4H-silicon carbide, complex formed by a substitutional Be impurity at the Si site and a substitutional vanadium impurity at the Si site, 4H polytype, charge -1, on the Si site with 4 C at 1.88 to 1.89 Å and the Si site with 4 C at 1.89 to 1.90 Å, atom: Be with 4 C at 1.86 to 2.05 Å, part of the defect; PBEsol ΔSCF on r2SCAN geometries (remark: such values missed their lab check, which had only other elements); core-level Be 1s binding-energy shift (relative to Be on Si's site at charge -2): 0.76 eV
wurtzite gallium nitride (P63mc), complex formed by a substitutional Be impurity at the Ga site and a substitutional F impurity at the N site, charge -1, atom: Be with 1 F at 1.63 Å and 3 N at 1.75 to 1.82 Å, part of the defect; HSE06 ΔSCF on r2SCAN geometries (remark: such values missed their lab check, which had only other elements); core-level Be 1s binding-energy shift (relative to Be on Ga's site at charge -1): 0.40 eV